Computed values

Q: What does hybrid DFT (HSE06) give for NaErSiO₄ (No. 62) (remark: 4f levels left out)?
A: The computed bandgap energy is 6.1 eV.

Q: What does hybrid DFT (HSE06) give for MgPt₃B₂ (No. 180)?
A: The computed bandgap energy is 0.0 eV.

Task: estimate the G0W0 with spin-orbit coupling result for GaSi₃C₃N (No. 160).
Answer: computed bandgap energy 2.9 eV

Task: estimate the hybrid DFT (HSE06) result for HgGaO₂ (No. 2).
Answer: computed bandgap energy 0.3 eV

Q: What does hybrid DFT (HSE06) give for CsLa₈Zn₄Ge₃AsO₉ (No. 11)?
A: The computed bandgap energy is 0.4 eV.

Task: estimate the DFT (r2SCAN) result for Al₄Si₂C₅ (No. 14).
Answer: computed bandgap energy 1.9 eV

Task: estimate the hybrid DFT (HSE06) result for ThZr4Ti2TcSe16 (C2/m).
Answer: computed bandgap energy 0.8 eV

Q: What does DFT (r2SCAN) give for V6CN (C2)?
A: The computed bandgap energy is 0.0 eV.

Q: What does hybrid DFT (HSE06) give for Rb₃MnRh₂Hf₄O₁₄ (No. 2)?
A: The computed bandgap energy is 3.2 eV.

Task: estimate the hybrid DFT (HSE06) result for Li₃Hg₂Zn₇In₃S₁₅ (No. 8).
Answer: computed bandgap energy 2.6 eV

Task: estimate the DFT (r2SCAN) result for CsK₃Mg₄F₁₂ (No. 63).
Answer: computed bandgap energy 7.2 eV

Task: estimate the r2SCAN+rVV10 result for Cd₃₁NbTe₂₄Se₈ (No. 35).
Answer: computed bandgap energy 0.0 eV

Q: What does vdW-DF3-opt2 give for InPO3 (P21)?
A: The computed bandgap energy is 2.5 eV.

Q: What does hybrid DFT (HSE06) give for CaSe (No. 194)?
A: The computed bandgap energy is 3.2 eV.
In the lab, CaSe (NaCl type, Fm-3m) shows a band gap of 3.85 eV (single crystal, 2 K, indirect, X conduction band to Gamma valence band).

Q: What does hybrid DFT (HSE06) give for Tl₂CaTe₂ (No. 164)?
A: The computed bandgap energy is 0.7 eV.

Task: estimate the DFT (r2SCAN) result for Ba3Sc2Te2O12 (P-6m2).
Answer: computed bandgap energy 3.0 eV